{"formula": "α-cristobalite SiO2(101) with 4.9 single silanols per nm²", "case": "C atom (in C9H23HfN3; bonded to 3 H and C; one of 3 alike) of the adsorbed product of the step O-Hf(NEtMe)3* + H → O-Hf(NEtMe)2(NMeCHMe)* + H2 (earlier: Hf(NEtMe)4 binds at O-H and loses NEtMe as HNEtMe), coverage 0.61 per nm²", "xc": "PBEsol ΔSCF on r²SCAN+rVV10 geometries", "remark": "not checked against measurements; the product may have lower forms", "C 1s binding energy shift relative to C bonded to 3 H and one C in gas-phase Hf(NEtMe)4 [eV]": -0.04}